First-principles data

formula, theory, mean atomic volume [Å³/atom]
cubic perovskite CaHfO3, PBE, 14